rubidium lithium bismuth oxide RbLi6BiO6 [R-3m] by DFT (PBE) → lowest optical-branch frequency at the BZ center (negative for an imaginary mode) 80.41 cm-1, average high-frequency dielectric constant 3.906, static refractive index n(0) averaged over directions 1.976
Y-Ni-Pb compound YNiPb3 [Cmmm] by PET-OMat-S (machine-learned potential) → lowest optical-branch frequency at the BZ center (negative for an imaginary mode) -44.88 cm-1